[r2SCAN meta-GGA] alpha-BeO (remark: signs depend on the cell's orientation): r33 = 1.35 pm/V, r13 = -0.57 pm/V, r51 = -0.37 pm/V
[r2SCAN meta-GGA] NdP3O9·3H2O [P-6] (remark: signs depend on the cell's orientation): r22 = 0.77 pm/V, r11 = 0.41 pm/V
[r2SCAN and r2SCAN+rVV10] cubic ordered Mg0.25Cd0.75Te [P-43m] (remark: signs depend on the cell's orientation): r41 = -4.58 pm/V
[r2SCAN meta-GGA] tetragonal Pr4K5Si4O16F [I-4] (remark: signs depend on the cell's orientation): r51 = 0.17 pm/V, r13 = 0.08 pm/V, r41 = 0.03 pm/V, r63 = -0.03 pm/V
[r2SCAN and r2SCAN+rVV10] monoclinic CdSbP [C2] (remark: signs depend on the cell's orientation): r12 = 0.63 pm/V, r43 = -0.11 pm/V
[r2SCAN meta-GGA] kurgantaite SrCaB5O9Cl·H2O (remark: signs depend on the cell's orientation): r41 = -0.99 pm/V, r31 = -0.95 pm/V, r23 = 0.84 pm/V, r21 = -0.62 pm/V, r33 = -0.35 pm/V, r53 = -0.32 pm/V
[r2SCAN meta-GGA] orthorhombic AlMgON [Pca21] (remark: signs depend on the cell's orientation): r33 = -2.64 pm/V, r23 = 1.03 pm/V, r13 = 1.01 pm/V, r42 = 0.81 pm/V, r51 = 0.75 pm/V
[r2SCAN meta-GGA] CaPtTeO6 [P312] (remark: signs depend on the cell's orientation): r22 = -0.48 pm/V, r41 = -0.09 pm/V
[r2SCAN meta-GGA] tetragonal Zn4TeSe2S [I-42m] (remark: signs depend on the cell's orientation): r63 = -2.50 pm/V, r41 = -2.49 pm/V
[r2SCAN and r2SCAN+rVV10] rhombohedral InYS2 [R3m] (remark: signs depend on the cell's orientation): r33 = 14.3 pm/V, r22 = -9.36 pm/V, r13 = 3.54 pm/V, r51 = -1.82 pm/V
[r2SCAN meta-GGA] monoclinic Ga2Se2S [Cc] (remark: signs depend on the cell's orientation): r23 = -0.81 pm/V, r62 = 0.23 pm/V, r21 = -0.16 pm/V, r31 = -0.03 pm/V
[r2SCAN meta-GGA] trigonal ZnCdSeS [P3m1] (remark: signs depend on the cell's orientation): r33 = 3.05 pm/V, r51 = -1.48 pm/V, r13 = -1.39 pm/V, r22 = 0.39 pm/V
[r2SCAN meta-GGA] tetragonal SnMg2SiP4 [I-4] (remark: signs depend on the cell's orientation): r63 = 2.79 pm/V, r41 = 2.70 pm/V, r51 = 0.86 pm/V, r13 = 0.81 pm/V
[r2SCAN meta-GGA] rhombohedral Ga3O7As [R3m] (remark: signs depend on the cell's orientation): r22 = 1.48 pm/V, r13 = 1.35 pm/V, r51 = 0.78 pm/V, r33 = 0.41 pm/V
[r2SCAN meta-GGA] orthorhombic Ti2Ca3O7 [Imm2] (remark: signs depend on the cell's orientation): r33 = -23.9 pm/V, r51 = -17.5 pm/V, r23 = -14.9 pm/V, r13 = -10.9 pm/V, r42 = -4.83 pm/V
[r2SCAN meta-GGA] Tl2MoO4 [C2] (remark: signs depend on the cell's orientation): r61 = -3.05 pm/V, r22 = 1.68 pm/V, r32 = 1.24 pm/V, r43 = -0.92 pm/V, r12 = -0.91 pm/V, r63 = -0.79 pm/V
[r2SCAN meta-GGA] Zn(IO3)2 [P21] (remark: signs depend on the cell's orientation): r41 = 0.20 pm/V, r52 = -0.06 pm/V
[r2SCAN and r2SCAN+rVV10] BiAlTeCl4 [I-4] (remark: signs depend on the cell's orientation): r13 = 4.24 pm/V, r51 = 3.29 pm/V, r41 = -1.65 pm/V, r63 = 1.24 pm/V
[r2SCAN meta-GGA] HgZnS2 [Pmn21] (remark: signs depend on the cell's orientation): r51 = -9.22 pm/V, r13 = -7.26 pm/V, r23 = 6.56 pm/V, r42 = 5.40 pm/V, r33 = 0.66 pm/V
[r2SCAN meta-GGA] monoclinic Ta2O5 [Cm] (remark: signs depend on the cell's orientation): r23 = 0.68 pm/V, r42 = 0.64 pm/V, r53 = 0.13 pm/V, r31 = -0.06 pm/V
[r2SCAN meta-GGA] hexagonal NaSb3F10 [P63] (remark: signs depend on the cell's orientation): r33 = -3.70 pm/V, r51 = -2.14 pm/V, r41 = 1.14 pm/V, r13 = 0.26 pm/V
[r2SCAN meta-GGA] CuAlSiSe4 [I-4] (remark: signs depend on the cell's orientation): r41 = 2.45 pm/V, r63 = 1.98 pm/V, r51 = -1.50 pm/V, r13 = -1.45 pm/V
[r2SCAN meta-GGA] monoclinic BiAlB2O6 [C2] (remark: signs depend on the cell's orientation): r52 = 1.49 pm/V, r32 = -1.27 pm/V
[r2SCAN meta-GGA] tetragonal Ni4ZrHf2Sb4 [I-42m] (remark: signs depend on the cell's orientation): r41 = 1.11 pm/V, r63 = 1.08 pm/V